CsRbTeSe (P3m1, trigonal)
functional: DFT-r2SCAN
electron effective mass: 0.34 m₀

CuAgSn2N2O2 (Pm, monoclinic)
functional: DFT-HSE06
formation energy per atom: -0.29 eV/atom

Ti3Si4C7 (R3m, rhombohedral)
functional: DFT-HSE06
electron effective mass: 0.78 m₀

Ca2Pt3Ag (R-3m, rhombohedral), at the lattice parameters of Ca2Pt3Cu
functional: DFT-r2SCAN
ρλ figure of merit for c-axis transport: 16.19 10⁻¹⁶ Ω m²